Calculated properties

GGA-PBEsol gives Cr3Li2O8Te (space group R-3m, No. 166) (+2.25% biaxial strain in the (10-10) plane) a lattice constant c of 15.50 Å, a density of 4.549 g/cm³, a mean distance to the nearest neighbour of 1.994 Å, a shortest distance from O to its first shell of neighbours of 1.972 Å, a longest distance from O to its first shell of neighbours of 2.221 Å and a strain normal to the (10-10) plane of -1.539 %.